DFT results

With r²SCAN-D4//ωB97X-D3(BJ), we obtain for gaseous BMe2(OMe) (name: methoxydimethylborane) (remark: not checked against measurements) a vertical ionization energy of 9.92 eV and an adiabatic IP of 9.23 eV.
Calculations on H atom transfer from adsorbed Nb(CH3)3Cl2 to the Si-terminated NbSi2(10-12) surface, leaving Nb(CH2)(CH3)2Cl2* with harmonic transition-state theory on RPBE//rev-vdW-DF2 (remark: the barrier may be too low, as DFT didn't follow the whole path) yield a log10 of the fraction of gas-phase collisions with the surface that lead to reaction at 300 °C of -16.3.
With LAK, we obtain for LuAu3Al7 (R-3c) (r2SCAN structure) an average Fermi velocity of 7.30 ×10⁵ m/s.
Calculations on CH3NC(CH3)NC adsorbed on Ru(0001) with rev-vdW-DF2 (remark: this method missed its lab check) yield a formation energy relative to CH4(g), NH3(g) and H2(g) of 3.69 eV.
Calculations on the Cu_2 cluster on α-cristobalite SiO2(101) with 4.9 Si-CH3 groups per nm² (most stable three-dimensional or standing geometry) with r²SCAN+rVV10 yield a min. d(Cu–Cu), intracluster of 2.19 Å, a minimum distance to surface O atoms of 2.00 Å, a total Bader charge of the cluster of 0.01 e, a cluster net spin magnetic moment from Hirshfeld analysis of 0.0 μB and a metal–support adhesion energy of the whole cluster, with the free cluster held in its adsorbed shape (positive if bound) of 1.01 eV.
With transition-state theory on RPBE//r²SCAN+rVV10, we obtain for the ligand transfer F* + BCl3 → Cl* + BFCl2, which hands Cl to a top Al atom (originally bonded to 6 F; already with 2 Cl in place of as many F) on sixfold-coordinated site on the α-AlF3 (01-12) surface (simulation cell with a 1.92 nm² cross-section parallel to the surface) (remark: r2SCAN+rVV10 missed its lab check on barriers; a higher saddle may lie on the way; the barrier may be largely the molecule's release from another site; the products lie above the transition state; this method's largest rise lies between other states) a log10 of the rate per empty site in s⁻¹ for gas-phase reactant at 1 Torr crossing the barrier at 150 °C of -27.7, a log10 of the rate per empty site in s⁻¹ for gas-phase reactant at 1 Torr crossing the barrier at 250 °C of -22.1 and a log10 of the rate per empty site in s⁻¹ for gas-phase reactant at 1 Torr crossing the barrier at 350 °C of -18.3.
With PBE0-D3(BJ)/SMD//B3LYP-D4, we obtain for the H3PO4 + Si(OH)4 reaction leading to H2O + Si(OH)3(OP(O)(OH)2) in an aqueous medium (1 M undissociated species in pure water, implicit solvent only) (remark: checked against only a few measurements) a G(products) − G(reactants) at 25 °C of 7.0 kJ mol⁻¹.
With rev-vdW-DF2, we obtain for the reaction of Al(CH3CH(CH2)CH3)2* with Ta(CH3)3Cl2* to form Al(CH3CH(CH2)CH3)2Cl* and Ta(CH3)3Cl* on Al-terminated Al3Ta(110) (remark: further bonds break past the saddle) a tantalum-chlorine distance in the activated complex (bond being broken) of 2.79 Å, a d_TS(Al-Cl), forming bond of 3.07 Å, a magnitude of the imaginary vibrational wavenumber at the saddle point, slab kept rigid of 25 1/cm, a q_ads(TS), net Bader charge of -2.25 e and a ZPE correction to the forward barrier of 0.04 eV.
With PBE0-D3(BJ)//ωB97X-D3(BJ), we obtain for H-atom loss on electron ionization of gaseous InH(NH2) (products: In(NH2)⁺ + H + 2 e⁻) (remark: not checked against measurements) a 0 K thermochemical threshold energy of 8.87 eV.
With r²SCAN+rVV10, we obtain for LaAlO3 (perovskite) (R-3c film in (110) orientation, strained 0% along both in-plane directions, a ≤ b in the pseudocubic basis) (remark: this method missed its lab check; its symmetry isn't settled; r2SCAN+rVV10 missed a lab check of how strain shifts anatase's soft mode) a frequency of the soft mode polarized along a of 170 1/cm, a soft-mode frequency ω_s in the b direction of 170 1/cm, a c-axis soft-mode frequency of 170 1/cm, a relative contribution of the soft mode to the lattice dielectric constant along a of 0.30, a relative contribution of the soft mode to the lattice dielectric constant along b of 0.30 and a proportion of the ionic dielectric response along c arising from the soft phonon of 0.28.
Calculations on a vacuum-separated HfO2 (100) slab containing 6 cation layers and constructed from the monoclinic structure (space group P21/c) (NH-for-O exchange at a coverage of 2 per 27 Å² on each surface) with HSE06 on r²SCAN+rVV10 geometries (remark: this method missed its lab check; sensitive to the arrangement of H; the k-mesh can miss a band edge) yield an average bulk-referenced IP of the two surfaces of 6.83 eV.
With ωB97X-D3(BJ), we obtain for gaseous Hf(iPr)Cl3⁺ (doublet, cation of: trichloro(isopropyl)hafnium) a ZPVE of 2.566 eV.
Calculations on the reaction Ga* + 3 F* + 3 Si(CH3)3(OCH3)(g) → Ga vacancy + Ga(OCH3)3(g) + 3 SiF(CH3)3(g) at a top Ga atom (originally bonded to 3 F and 2 O) on fluorinated β-Ga2O3(010) with 11.6 F/nm² (simulation cell with a 1.37 nm² cross-section parallel to the surface) with rev-vdW-DF2//r²SCAN+rVV10 (remark: r2SCAN+rVV10 missed its lab check on which materials etch; the surface is metastable, as it has a lower form) yield a ΔE_rxn per atom removed (overall reaction) of 3.21 eV.
With r2SCAN, we obtain for a Cl interstitial in Al2Sc (Fd-3m) (remark: not checked against measurements) a formation energy relative to the most stable Cl site in the extreme Al-rich limit, where a native defect has zero formation energy of 1.66 eV, a formation energy relative to the most stable Cl site in the extreme Sc-rich limit, where a native defect has zero formation energy of 1.48 eV and an E_f − E_f,min for Cl sites at mid-range chemical potentials of 0.94 eV.
With r²SCAN+rVV10, we obtain for the etch step (*Si)2(*SiH)SiH + HCl(g) → (*Si)2SiHCl + *SiH2 (HCl breaking the Si-Si dimer bond) on Si(100)-(2×1) slab fully H-capped at the dimers, one H per dimer atom (simulation cell with a 1.18 nm² cross-section parallel to the surface) a zero-point correction to the activation barrier from the adsorbed state of -0.04 eV, a ZPE(TS) − ZPE(separated reactants) of -0.02 eV, a ZPVE correction to the adsorption energy before reaction of 0.01 eV and a ZPE correction to the reaction energy (separated reactants → product) of 0.07 eV.
Calculations on polar orthorhombic (Pca21) ZrO2 with Y on 6.25% of the cation sites and compensating vacancies on 1.56% of the O sites ((111) film at -3% biaxial strain, one quasi-random Zr30Y2O63 cell, single domain, axis 1 the long one and 3 along the polarization as counted from fluorite) with r²SCAN+rVV10 (remark: not checked against measurements) yield a C11 of 405 GPa, a C22 of 390 GPa, a C33 of 373 GPa, a C23 of 131 GPa, a C13 of 154 GPa and a C12 of 189 GPa.
With r2SCAN, we obtain for Al on Si's site next to O on C's site in 4H-SiC (P63mc) (4H polytype, charge -1, C1 symmetry, atom: the defect's O, with 2 Si and 1 Al as neighbours) (remark: the structure may be metastable in r2SCAN) a highest single-atom vibrational wavenumber with all other atoms frozen of 650 1/cm, an Einstein wavenumber along the intermediate principal axis (all other atoms fixed) of 534 1/cm and a lowest principal Einstein frequency of the atom with the rest of the lattice held fixed of 353 1/cm.
With ωB97M-V//ωB97X-D3(BJ), we obtain for gas-phase fragmentation of the MgI(OH)⁻ anion to MgI⁻ and neutral OH (remark: not checked against measurements) an energy of dissociation at 0 K of 3.54 eV.
Calculations on the gas-phase reaction Y(NCO)3 → Y(NCO)2 + NCO with a collision-limit estimate on r²SCAN-D4//PBE0-D3(BJ) (remark: not checked against measurements) yield a log₁₀ of the upper-bound high-pressure-limit rate coefficient in s⁻¹ at 200 °C of -36.4, a log₁₀ of the upper-bound high-pressure-limit rate coefficient in s⁻¹ at 300 °C of -26.8 and a log₁₀ of the upper-bound high-pressure-limit rate coefficient in s⁻¹ at 400 °C of -20.0.
With CCSD(T)//ωB97X-D3(BJ), we obtain for the gas-phase ion-pair formation e⁻ + Al(nBu)Cl2 → AlCl2⁻ + nBu⁺ (rearranged) + e⁻ (remark: not checked against measurements) a 0 K thermochemical threshold energy of 8.22 eV.
Calculations on a vacancy of Si in Si2N2O (Cmc21) (charge -1, spin 1/2, about C1 symmetry, nucleus: Si with 1 O at 1.63 Å and 3 N at 1.71 to 1.74 Å, 1.71 Å from the atom with the most spin, the lower in isotropic coupling's size of 2 such) with r²SCAN on HSE06 geometries (remark: this charge is never the stable one; the isotropic part lacks core polarization) yield an isotropic HFCC of ²⁹Si of 32.5 MHz and an axial spin-dipolar term b of the ²⁹Si A-tensor (A∥ = a_iso + 2b) of -1.17 MHz.
With r²SCAN+rVV10, we obtain for an unsupported 8-cation-layer (101) slab cleaved from ferroelectric o-Hf0.5Zr0.5O2 (Pca21) (clean slab, polar axis along c, alternating Hf/Zr layers, in-plane lattice constants optimized, areas and face polarity labels taken from the as-cut slab) (remark: this method missed its lab check; the film left that phase as it relaxed, and what it became depends on the search) a deviation of the cation interplanar spacing d_1,2 from its bulk value (planes indexed from the surface with positive polarization charge) of -1.3 %, a deviation of the cation interplanar spacing d_2,3 from its bulk value (planes indexed from the surface with positive polarization charge) of 8.7 %, a deviation of the cation interplanar spacing d_3,4 from its bulk value (planes indexed from the surface with positive polarization charge) of 9.6 %, a deviation of the cation interplanar spacing d_4,5 from its bulk value (planes indexed from the surface with positive polarization charge) of 7.3 %, a deviation of the cation interplanar spacing d_5,6 from its bulk value (planes indexed from the surface with positive polarization charge) of 9.8 % and a deviation of the cation interplanar spacing d_6,7 from its bulk value (planes indexed from the surface with positive polarization charge) of 7.4 %.
With HSE06 on r²SCAN+rVV10 geometries, we obtain for Gd-doped wurtzite GaN with Gd on 16.7% of cation sites ((0001) film, -3% biaxial strain, one Ga40Gd8N48 SQS, lowest-barrier unconstrained switching path found, 48 f.u.) (remark: 4f levels left out) a theoretical bandgap energy (at the transition state) of 2.90 eV.
Calculations on interstitial N in beta-Si3N4 (P63/m) (net spin 1 μB at charge -2 and 0 μB at charge -3, in a metastable form at charge -3) with HISS (remark: one charge is never the lowest (negative U); such values missed their lab check) yield a vertical optical emission energy, conduction band to defect, charge -2 before capture of 0.52 eV, an optical ionization energy (vertical) for electron detrapping from charge -3 of 3.43 eV, an E_em for hole capture at q = -3 (vertical, if radiative) of 3.20 eV and a vertical photoionization energy for hole emission from charge state -2 of 6.11 eV.